Calculated properties

Formula; Space group; Case; Method; Remark; Result
SrMgAgAuZn; C2; -; PET-MAD-S 1.6 (machine-learned potential); -; volume 22.5 Å³ per atom
hexagonal Ti₄RuAlN₂; P6̄m2; -; r2SCAN+SOC; -; density of states within about 0.2 eV of the Fermi level 0.557 states/eV per atom
monoclinic BaAgBiSe₃; P2₁/m; -; B1WC; -; "calculated widest gap near the Fermi level 1.617 eV; calculated gap between filled and empty levels 1.617 eV"
rhombohedral Sc₂InS; R3̄m; -; r2SCAN; -; volume 20.9 Å³ per atom
BaScAsO5; C2/c; neutral Ba interstitial, 32-atom cell, from the pure elements; vdW-DF; doubtful: it includes the strain energy of another functional's geometry; defect formation energy 0.64 eV
(100) tetragonal LaAu₂ZnAl surface; I4̄m2; film 4.2 angstroms in thickness; r2SCAN; -; surface energy 1.24 J/m²
(001) monoclinic Zr₂RhAu₆ surface; C2/m; film 12.5 angstroms in thickness; LDA; doubtful: it includes the strain energy of another functional's geometry; surface energy 1.96 J/m²
(110) tetragonal Pd₄Cu surface; I4/mmm; film 5.8 angstroms in thickness; r2SCAN; -; surface energy 1.76 J/m²
monoclinic InGa₃AlAs₃Sb₂; Cm; -; r2SCAN; -; volume 26.3 Å³ per atom
orthorhombic Co₆PdPt₃Ni₆; Fmm2; -; EAM (force field); -; "shear modulus (Hill average) 60.84 GPa; Young's modulus (Hill average) 165.2 GPa; highest zone-centre vibration of the computed cell 289.6 cm⁻¹; energy of mixing from Co3Pt2Ni3 and Co3Pd2Ni3 in the Pmmm structure 3.134 meV/atom; Poisson's ratio (Hill average) 0.358; longitudinal speed of sound in a polycrystal 4.721 km/s"
(112̄0) rhombohedral Sr₂CuGa surface; R3m; film 4.3 angstroms in thickness; PBEsol; -; calculated band gap 0.00 eV
(0001) hexagonal Ca₃Mg₄ surface; P6₃/m; film 13.6 angstroms in thickness; PBEsol; -; density of states within about 0.2 eV of the Fermi level 0.886 states/eV per atom
cubic K₂NaIrH₆; Fm3̄m; substitutional titanium impurity at the iridium site, substitution level 1/4; AK13; -; "net spin moment of the cell 1 μB; largest spin moment on one atom 0.931 μB"
rock salt PbTe; Fm3̄m; substitutional palladium impurity at the lead site, substitution level 1/16; PBE0; doubtful; "net spin moment of the cell 2 μB; largest spin moment on one atom 0.829 μB"
(112̄0) trigonal LaCoPoO₆ surface; P312; film 10.4 angstroms in thickness; r2SCAN; -; surface energy 0.96 J/m²
(110) tetragonal HfZr₄Zn surface; P4/mmm; film 8.9 angstroms in thickness; r2SCAN+SOC; -; density of states within about 0.2 eV of the Fermi level 1.520 states/eV per atom